Computed values

Formula & System & Method & Remark & Result \\
\hline
Ga replacing As near the interface between an Al₂O₃ overlayer and cation-terminated In₀.₅Ga₀.₅As(001) & 8.0 Å into the In₀.₅Ga₀.₅As from interface 1, the upper cation-terminated (001) face of In₀.₅Ga₀.₅As against Al₂O₃, site bonded to 2 Ga + 2 In & DFT-HSE06 & one site in one model; this method missed its lab check & position of the vertical 0 → -1 level above the top of the valence band of In₀.₅Ga₀.₅As 0.73 eV; Franck-Condon relaxation energy in charge state -1 after the vertical transition from 0 0.28 eV; position of the vertical -1 → 0 level above the top of the valence band of In₀.₅Ga₀.₅As 0.21 eV; Franck-Condon relaxation energy in charge state 0 after the vertical transition from -1 0.24 eV; ΔQ between the relaxed geometries of charge states 0 and -1 5.2 amu^½ Å \\
Ga vacancy near the interface of coherently strained In₀.₅Ga₀.₅As on InP(001) & interface 1, 8.1 Å into In₀.₅Ga₀.₅As, 4×As coordination & DFT-HSE06 & one site in one model; a metastable level; the defect moves or rebonds away from this site; this method missed its lab check & position of the vertical +3 → +2 level above the top of the valence band of In₀.₅Ga₀.₅As 0.70 eV; Franck-Condon relaxation energy in charge state +2 after the vertical transition from +3 0.55 eV; ΔQ between the relaxed geometries of charge states +3 and +2 12.0 amu^½ Å \\